First-principles data

Crystal, Symmetry, System, Theory, Average nearest-neighbor distance around Pt (CN = 8) [Å]
Y6PdPtZn4, Pmmm, 2 + 2 superlattice, r²SCAN, 3.015